Simulation summary

2H-MoSe₂ (space group P63/mmc) with Si replacing 2.08% of the Se atoms (6.7×10²⁰ cm⁻³), bulk layered crystal, periodic array of neutral dopants, at the undoped r2SCAN+rVV10 lattice, no spin-orbit coupling / HSE06 on r²SCAN+rVV10 geometries (remark: not checked against measurements) / energy of the conduction-band valley on the K→H line at 0.25 of its length relative to the CB minimum, undoped host 0.170 eV / doped-minus-undoped energy of the conduction valley at 0.25 of the way from K to H relative to the conduction band edge -0.019 eV / depth of the valence valley at K below the valence band edge in the undoped host 0.272 eV / Δ depth of the K valence valley below the valence band edge, doped vs. undoped -0.094 eV
2H-MoSe₂ (space group P63/mmc) with I replacing 1% of the Se atoms (3.2×10²⁰ cm⁻³), bulk layered crystal, periodic array of neutral dopants, at the undoped r2SCAN+rVV10 lattice, no spin-orbit coupling / LAK on r²SCAN+rVV10 geometries (remark: not checked against measurements; its carriers are neither clearly free nor bound) / energy of the conduction-band valley on the K→H line at 0.25 of its length relative to the CB minimum, undoped host 0.172 eV / depth of the valence valley at K below the valence band edge in the undoped host 0.315 eV / Δ depth of the K valence valley below the valence band edge, doped vs. undoped -0.009 eV